Simulation summary

1. orthorhombic PtSi (space group Pnma), (100) surface, 13.9 Å film: GGA-PBEsol D(E) averaged from about 0.2 eV below to about 0.2 eV above E$_F$ 0.295 states/eV per atom